Computed values

ωB97M-V//r2SCAN+rVV10 run on α-cristobalite SiO₂(101) terminated by 4.9 non-geminal single silanol groups per nm², reaction O-AlMeCl* + OH → O-AlMe(OH)* + Cl (ligand's substitution by a radical; following O-H* + AlMe2Cl → O-AlMeCl* + CH4; the grafted Al is bonded to one O and one OH of the surface), 1.63 nm² cell (remark: not checked against measurements; no saddle was found) finished: effective energy barrier including the desorption step (largest climb from any state to any later state) = 0.36 eV